{"formula": "LiZrMn2Se6", "sg": "P-3m1, trigonal", "case": "neutral Li antisite on the Mn site (Li(Mn)), calculated in a cell of 30 atoms", "xc": "rVV10", "density of states within about 0.4 eV of the Fermi level [states/eV per atom]": 0.457, "spin polarisation near the Fermi level [%]": 2.67, "net spin moment of the cell [μB]": 13.96, "largest spin moment on one atom [μB]": 3.007}